DFT results

When Sr2CuSb in I4/mmm is calculated with optB88-vdW, the calculated band gap is 0.3 eV.
When a neutral Se vacancy (site 4 of 5) in a sheet of Ga6Se5S (36-atom simulation cell) is calculated with r2SCAN meta-GGA, the calculated width of the largest electronic gap close to E_F is 1.117 eV and the calculated energy gap between occupied and unoccupied states is 1.117 eV.
When the orthorhombic Hf2Nb2CN2(010) surface in Imm2, orthorhombic (11.2 Å thick layer) is calculated with PET-OMat-S (machine-learned potential), the surface energy is 1.5 J m⁻².
When the orthorhombic CrPdAs(001) surface in Pnma, orthorhombic (15.1 Å thick layer) is calculated with DFT (PBEsol), the magnetic moment is 1.0 μB/atom.
When a Sb atom occupying a S lattice site (site 5 of 8) in trigonal CdHg2Zn5S8 in P3m1, trigonal (1 of 24 replaced) is calculated with r2SCAN meta-GGA, the substitutional energy is 3.1 eV.
We ran HSE06 hybrid DFT on orthorhombic GdTi7C8 in Fmmm, orthorhombic (two dopants in close proximity) (remark: doubtful: it includes the strain energy of another functional's geometry) and found that its E_int of the pair (< 0 for attraction) is -0.570 eV.
When a Bi atom occupying a S lattice site (site 4 of 4) in 6R-tantalum disulfide (1 of 16 replaced) is calculated with optB88-vdW, the density of electronic states g(E) within roughly 0.4 eV on either side of the Fermi level is 0.517 states/eV per atom.
When the orthorhombic MnCo3B2(110) surface in Fmm2, orthorhombic (5.4 Å thick layer) is calculated with HSE06 hybrid DFT, the calculated band gap is 0.0 eV.
We ran WC on a neutral Ti vacancy in LaTi2Zn9 in C2/m (36-atom cell, from the pure elements) (remark: doubtful: it includes the strain energy of another functional's geometry) and found that its formation energy E_f is 2.9 eV.
When CeGa2 in P6/mmm is calculated with HSE06 hybrid DFT, the calculated band gap is 0.0 eV. Experiment gives CeGa2 (P6/mmm) a band gap of 0 eV (AlB2 type, a metal, no gap).
We ran BEEF-vdW on the (100) surface of AgCu5 in Cmmm (10.9 Å film) and found that its E_vac − E_F is 4.7 eV.
When GaAl3BAs5 in Imm2 is calculated with PET-MAD-S 1.6 (machine-learned potential), the θ_D^el is 407.8 K.
We ran DFT-LDA on CaY2Se4 in Imma (remark: doubtful: it includes the strain energy of another functional's geometry) and found that its formation energy from the elements is -2.0 eV atom⁻¹.
When a Ge atom occupying an Al lattice site in tetragonal IrCoPtAl in P4mm, tetragonal (12.5% Ge doping) is calculated with r2SCAN+rVV10, the density of electronic states g(E) within roughly 0.4 eV on either side of the Fermi level is 0.500 states/eV per atom, the spin polarisation near the Fermi level is -38.73 %, the net μ_spin per cell is 20.83 μ_B and the largest on-site spin moment is 2.208 μ_B.
We ran HSE06 hybrid DFT on a neutral Mn-on-Fe antisite (site 2 of 3) in MnFe3B4 in Pmm2 (32-atom cell) and found that its density of electronic states g(E) within roughly 0.4 eV on either side of the Fermi level is 0.205 states/eV per atom, its spin polarisation near the Fermi level is -18.74 %, its net μ_spin per cell is 38.97 μ_B and its largest on-site spin moment is 2.975 μ_B.
When rhombohedral Ag2Cu4Al in R3m, rhombohedral is calculated with BLYP, the density of electronic states g(E) within roughly 0.4 eV on either side of the Fermi level is 0.286 states/eV per atom.